compound & case & functional & remark & net s spin on the atom (in its PAW sphere) [electrons] \\
\hline
amorphous InGaZnO$_4$ with a low mass density of 4.75 g cm⁻³ & H atom (neighbours Zn at 1.77 Å (which has 3 O), In at 1.88 Å (4 O); nearest O at 2.80 and 2.83 Å) at an O vacancy with one H 3.1 Å away (charge 0; as H on metal; the missing O was bonded to 1 In, 1 Ga and 1 Zn; the metals nearest to the vacant site are In at 1.7 Å, Zn at 2.2 Å, Zn at 3.2 Å, In at 3.4 Å and Ga at 3.4 Å) & HSE06 on r2SCAN geometries & a learned potential made the glass; this form is never the stable one in HSE06 & 0.005 \\